With r2SCAN on rescaled PBEsol geometries, we obtain for a self-supporting film (orientation (0001), thickness 0.79 nm) of cobalt metal (P6_3/mmc, hexagonal) (4 atomic layers thick, top surface covered by an ordered nitrogen overlayer at 9.6 atoms nm⁻²) (remark: a lower magnetic state may have been missed) a largest atomic moment, m_max of 1.92 μ_B, a min. on-site moment μ_min (negative if antiparallel to μ_max) of -0.06 μ_B and a signed sum of atomic magnetic moments in the 9-atom cell of 13.49 μ_B.
Calculations on an isolated [100] nanowire with a diameter of 1.65 nm, made of niobium monoarsenide (I4_1md, tetragonal) (42 atoms/cell, cell formula Nb21As21) with RPBE on rescaled r2SCAN geometries (remark: partly reconstructed from the ideal cut; its moments gain little, and may vanish with more k-points) yield a largest atomic moment, m_max of 0.52 μ_B, a min. on-site moment μ_min (negative if antiparallel to μ_max) of -0.09 μ_B and a signed sum of atomic magnetic moments in the 42-atom cell of 0.66 μ_B.